DFT results

r2SCAN+rVV10 gives an isolated slab with 6 metal-atom layers built from bulk P42/nmc Hf₀.₅Zr₀.₅O₂ in the (101) orientation (indexed on a 3.6 × 3.6 × 5.2 Å cell, Hf and Zr in alternate planes, bare, doped with 1 Ge for Hf per 45 Å² cell, dopants in the second cation layer) (remark: not checked against measurements) an average bond-vector change from doping in cation layer 1, counting from the doped side of 0.37 angstrom, an average bond-vector change from doping in cation layer 2, counting from the doped side of 0.28 angstrom, an average bond-vector change from doping in cation layer 3, counting from the doped side of 0.16 angstrom, an average bond-vector change from doping in cation layer 4, counting from the doped side of 0.06 angstrom, an average bond-vector change from doping in cation layer 5, counting from the doped side of 0.02 angstrom and an average bond-vector change from doping in cation layer 6, counting from the doped side of 0.02 angstrom.